A neutral Va_{Ag} center in intermetallic PtAu4Ag [Cmc21] (supercell size: 36 atoms) was studied in r2SCAN+SOC, where its D(E) averaged from about 0.4 eV below to about 0.4 eV above E_F equals 0.368 states/eV per atom. Within HSE06, a neutral Mo_{i} center in potassium molybdenum arsenide K2Mo3As3 [P-6m2] (supercell size: 32 atoms) is found to have a D(E) averaged from about 0.4 eV below to about 0.4 eV above E_F of 0.278 states/eV per atom. Within r2SCAN+rVV10, Y substituting for Zr in ZrInSb2 [Amm2] (1 in 6) is found to have a D(E) averaged from about 0.4 eV below to about 0.4 eV above E_F of 0.356 states/eV per atom. intermetallic CaRhGa3 [I4mm] was studied in r2SCAN+SOC, where its D(E) averaged from about 0.4 eV below to about 0.4 eV above E_F equals 0.447 states/eV per atom. A neutral Va_{Zr} center (next to 3 Al, 12 Ni and 1 Zr) in intermetallic Zr3Ni8Al [Cm] (supercell size: 36 atoms) was studied in HSEsol, where its D(E) averaged from about 0.4 eV below to about 0.4 eV above E_F equals 0.514 states/eV per atom. Within HSE06, a Pb_{Al} center in intermetallic Pt3Al [I4/mcm] (1 in every 8 substituted) is found to have a D(E) averaged from about 0.4 eV below to about 0.4 eV above E_F of 0.415 states/eV per atom. An In_{Zn} center in intermetallic Zr5Zn [P4/mmm] (dopant: In, 25%) was studied in HSE03, where its D(E) averaged from about 0.4 eV below to about 0.4 eV above E_F equals 1.020 states/eV per atom. A neutral Va_{Cu} center (next to 4 Al, 6 Cu and 2 Ti) in intermetallic TiCu2Al [P2/m] (supercell size: 36 atoms) was studied in r²SCAN, where its D(E) averaged from about 0.4 eV below to about 0.4 eV above E_F equals 0.741 states/eV per atom. A neutral Ge_{i} center in strontium magnesium iridium germanide SrMgIrGe2 [I-4m2] (supercell size: 25 atoms) was studied in PBEsol, where its D(E) averaged from about 0.4 eV below to about 0.4 eV above E_F equals 0.452 states/eV per atom. intermetallic Ta3Sn [Pm-3n] was studied in WC (remark: doubtful: the average over energy may be far from the value at the Fermi level itself, and can even change the other way), where its D(E) averaged from about 0.4 eV below to about 0.4 eV above E_F equals 1.035 states/eV per atom. Within MS0, a Cl_{O} center in zirconium oxide Zr3O [R-3c] (1 in every 8 substituted) is found to have a D(E) averaged from about 0.4 eV below to about 0.4 eV above E_F of 0.588 states/eV per atom. A neutral Va_{V} center (next to 2 S and 4 Se) in MoVS3Se [Pmm2] (supercell size: 24 atoms) was studied in HSE12, where its D(E) averaged from about 0.4 eV below to about 0.4 eV above E_F equals 0.326 states/eV per atom.